DFT results

[r2SCAN+rVV10] orthorhombic (Pca2_1) Hf0.5Zr0.5O2(001) ferroelectric capacitor with Ir(110) electrodes at zero bias, 8 cation planes thick, ordered alloy, fcc Ir strained to fit the film, abrupt single-domain model, polarization counted from cubic fluorite, polarized from bottom to top, with one O vacancy in the outermost layer at the bottom interface, one per 79 Å², neutral cell, planes counted from the interface that the polarization points away from (remark: not checked against measurements): band shift due to the defect at cation plane 1, relative to EF = -0.03 eV, band shift due to the defect at cation plane 2, relative to EF = -0.07 eV, band shift due to the defect at cation plane 3, relative to EF = -0.06 eV, band shift due to the defect at cation plane 4, relative to EF = -0.05 eV, band shift due to the defect at cation plane 5, relative to EF = -0.04 eV, band shift due to the defect at cation plane 6, relative to EF = -0.03 eV
[r2SCAN+rVV10] orthorhombic (Pca2_1) ZrO2(111) ferroelectric capacitor with Ru(0001) electrodes at zero bias, 6 cation planes thick, hcp Ru strained to fit the film, abrupt single-domain model, polarization counted from cubic fluorite, polarized from bottom to top, with one O vacancy in the outermost layer at the top interface, one per 46 Å², neutral cell, planes counted from the interface that the polarization points away from (remark: not checked against measurements): band shift due to the defect at cation plane 1, relative to EF = -0.03 eV, band shift due to the defect at cation plane 2, relative to EF = -0.06 eV, band shift due to the defect at cation plane 3, relative to EF = -0.10 eV, band shift due to the defect at cation plane 4, relative to EF = -0.12 eV, band shift due to the defect at cation plane 5, relative to EF = -0.13 eV, band shift due to the defect at cation plane 6, relative to EF = -0.02 eV
[r2SCAN+rVV10] metal-ferroelectric-metal stack of (001)-oriented Pca2_1 Hf0.5Zr0.5O2 and Si-terminated WSi2(001) at zero bias, 8 cation planes thick, ordered alloy, tetragonal WSi2 strained to fit the film, abrupt single-domain model, polarization counted from cubic fluorite, polarized from bottom to top, with one O moved from the film's outermost layer into the electrode at the bottom interface, one per 53 Å², neutral cell, planes counted from the interface that the polarization points away from (remark: not checked against measurements): band shift due to the defect at cation plane 1, relative to EF = -0.16 eV, band shift due to the defect at cation plane 2, relative to EF = -0.17 eV, band shift due to the defect at cation plane 3, relative to EF = -0.14 eV, band shift due to the defect at cation plane 4, relative to EF = -0.11 eV, band shift due to the defect at cation plane 5, relative to EF = -0.08 eV, band shift due to the defect at cation plane 6, relative to EF = -0.04 eV
[r2SCAN+rVV10] shorted Hf0.5Zr0.5O2-based FeCAP (Pca21 phase, (111) orientation) with Rh(111) electrodes, 6 cation planes thick, ordered alloy, fcc Rh strained to fit the film, abrupt single-domain model, polarization counted from cubic fluorite, polarized from bottom to top, with one O vacancy just under cation plane 2 from the bottom (by its place in the cubic fluorite), on a site that is threefold in the bulk, one per 45 Å², neutral cell, planes counted from the interface that the polarization points away from (remark: not checked against measurements; the defect is spread over several sites): band shift due to the defect at cation plane 1, relative to EF = -0.32 eV, band shift due to the defect at cation plane 2, relative to EF = -0.31 eV, band shift due to the defect at cation plane 3, relative to EF = -0.28 eV, band shift due to the defect at cation plane 4, relative to EF = -0.13 eV, band shift due to the defect at cation plane 5, relative to EF = -0.08 eV, band shift due to the defect at cation plane 6, relative to EF = -0.03 eV
[r2SCAN+rVV10] a shorted capacitor of polar (Pca21) Hf0.5Zr0.5O2 (111) between Ru(0001) electrodes, 6 cation planes thick, ordered alloy, hcp Ru strained to fit the film, abrupt single-domain model, polarization counted from cubic fluorite, polarized from bottom to top, with one added H atom in the top electrode, one per 45 Å², neutral cell, planes counted from the interface that the polarization points away from (remark: not checked against measurements): band shift due to the defect at cation plane 1, relative to EF = 0.00 eV, band shift due to the defect at cation plane 2, relative to EF = 0.01 eV, band shift due to the defect at cation plane 3, relative to EF = 0.01 eV, band shift due to the defect at cation plane 4, relative to EF = 0.01 eV, band shift due to the defect at cation plane 5, relative to EF = 0.01 eV, band shift due to the defect at cation plane 6, relative to EF = 0.00 eV
[r2SCAN+rVV10] a shorted capacitor of polar (Pca21) Hf0.5Zr0.5O2 (001) between Ti-ended TiN(111) electrodes, 8 cation planes thick, ordered alloy, rock-salt TiN strained to fit the film, abrupt single-domain model, polarization counted from cubic fluorite, polarized from bottom to top, with one O vacancy in the outermost layer at the top interface, one per 79 Å², neutral cell, planes counted from the interface that the polarization points away from (remark: not checked against measurements; the film became distorted at an interface): band shift due to the defect at cation plane 1, relative to EF = -0.01 eV, band shift due to the defect at cation plane 2, relative to EF = -0.01 eV, band shift due to the defect at cation plane 3, relative to EF = -0.01 eV, band shift due to the defect at cation plane 4, relative to EF = -0.01 eV, band shift due to the defect at cation plane 5, relative to EF = 0.00 eV, band shift due to the defect at cation plane 6, relative to EF = 0.01 eV